{"compound": "InF₂ + GeH₃F abstraction channel of the gas-phase InF₃ + GeH₃ reaction", "method": "ωB97X-D3(BJ)", "Hirshfeld charge on the In in the first product [e]": 0.71, "Ge-F distance (new bond in the second product) [Å]": 1.75, "Ge-F Mayer bond order (new bond in the second product)": 0.92, "Hirshfeld charge on the Ge in the second product [e]": 0.41}